First-principles data

[HSE06] TbBiCu2O2S2 (#99): density = 7.83 g/cc
[r2SCAN] Ca3Sn2As2Se2 (#164): density = 4.67 g/cc, decomposition energy ΔEd (compound minus competing phases) = 1 meV atom⁻¹, cohesive energy Ec = 3.99 eV atom⁻¹
[r2SCAN] MgZr2O5 (Cmcm): density = 4.42 g/cc, decomposition energy ΔEd (compound minus competing phases) = 56 meV atom⁻¹, cohesive energy Ec = 6.90 eV atom⁻¹
[r2SCAN] Li11Ga4C24 (#164): density = 2.59 g/cc, decomposition energy ΔEd (compound minus competing phases) = 34 meV atom⁻¹, cohesive energy Ec = 5.50 eV atom⁻¹, density of states at the Fermi energy = 0.16 per eV per atom
[r2SCAN] KTa2W4N8 (Pmm2): density = 11.30 g/cc, decomposition energy ΔEd (compound minus competing phases) = 59 meV atom⁻¹, cohesive energy Ec = 6.54 eV atom⁻¹, density of states at the Fermi energy = 0.20 per eV per atom
[r2SCAN] Al35BN36 (#156): density = 3.28 g/cc, cohesive energy Ec = 5.82 eV atom⁻¹
[HSE06] NaLa23V7O44(PO4) (#6): density = 5.70 g/cc, decomposition energy ΔEd (compound minus competing phases) = 69 meV atom⁻¹
[r2SCAN] YAl15N16 (#111): density = 3.44 g/cc, decomposition energy ΔEd (compound minus competing phases) = 96 meV atom⁻¹, cohesive energy Ec = 5.76 eV atom⁻¹
[r2SCAN] SrZr2CN2 (#166): density = 6.13 g/cc, decomposition energy ΔEd (compound minus competing phases) = 32 meV atom⁻¹, cohesive energy Ec = 6.41 eV atom⁻¹, density of states at the Fermi energy = 0.09 per eV per atom
[r2SCANh] La7NiThTa7O32 (#1): density = 7.90 g/cc
[r2SCAN] IrPd3Sb4 (#164): density = 10.17 g/cc, decomposition energy ΔEd (compound minus competing phases) = 55 meV atom⁻¹, cohesive energy Ec = 4.07 eV atom⁻¹, density of states at the Fermi energy = 0.44 per eV per atom
[r2SCAN+rVV10] Ra2Ga2Se5 (Pbca): density = 6.02 g/cc, decomposition energy ΔEd (compound minus competing phases) = 6 meV atom⁻¹, cohesive energy Ec = 4.02 eV atom⁻¹
[r2SCAN] CsCuHfSe3 (#63): density = 6.33 g/cc, decomposition energy ΔEd (compound minus competing phases) = -19 meV atom⁻¹, cohesive energy Ec = 4.40 eV atom⁻¹
[r2SCAN+rVV10] ordered Mg0.2Hg0.8Se0.2S0.8 (#82): density = 6.72 g/cc, decomposition energy ΔEd (compound minus competing phases) = 51 meV atom⁻¹, cohesive energy Ec = 2.46 eV atom⁻¹
[r2SCAN+U] VO2F (P3121): density = 3.65 g/cc, decomposition energy ΔEd (compound minus competing phases) = 13 meV atom⁻¹
[r2SCAN+rVV10] CdHfN2 (#166): density = 10.55 g/cc, cohesive energy Ec = 5.44 eV atom⁻¹
[r2SCAN] ordered Cs0.5Na0.5Zr3CoP2S2 (#166): density = 5.22 g/cc, decomposition energy ΔEd (compound minus competing phases) = 1 meV atom⁻¹, cohesive energy Ec = 5.44 eV atom⁻¹, density of states at the Fermi energy = 0.23 per eV per atom
[r2SCAN] Sr2Ca2PtSbTe3 (#194): density = 5.56 g/cc, decomposition energy ΔEd (compound minus competing phases) = 45 meV atom⁻¹, cohesive energy Ec = 4.18 eV atom⁻¹, density of states at the Fermi energy = 0.25 per eV per atom
[r2SCAN] Be2GaVN4 (#121): density = 4.34 g/cc, decomposition energy ΔEd (compound minus competing phases) = 45 meV atom⁻¹, cohesive energy Ec = 5.25 eV atom⁻¹
[r2SCAN] lithium tetrasilicate (Li2Si4O9) (#2): density = 2.43 g/cc, decomposition energy ΔEd (compound minus competing phases) = 25 meV atom⁻¹, cohesive energy Ec = 6.04 eV atom⁻¹
[r2SCAN] indium sesquioxide (In2O3) (#12): density = 6.99 g/cc, cohesive energy Ec = 4.43 eV atom⁻¹ [measured: In2O3 (D5_3, Ia-3): density 7.179 g/cm³; In2O3 (cubic, Ia-3): cohesive energy 4.4626 eV per atom (0 K)]
[r2SCAN+rVV10] ordered Mg0.25Zn0.75Te0.25S0.75 (#36): density = 4.15 g/cc, decomposition energy ΔEd (compound minus competing phases) = 44 meV atom⁻¹, cohesive energy Ec = 3.33 eV atom⁻¹
[r2SCAN] domeykite (copper(I) arsenide): density = 8.05 g/cc, decomposition energy ΔEd (compound minus competing phases) = 7 meV atom⁻¹, cohesive energy Ec = 3.63 eV atom⁻¹, density of states at the Fermi energy = 0.20 per eV per atom [measured: density 8 g/cm³ (cubic)]
[r2SCAN+rVV10] TlTmHfSe4 (#2): density = 6.95 g/cc, decomposition energy ΔEd (compound minus competing phases) = 26 meV atom⁻¹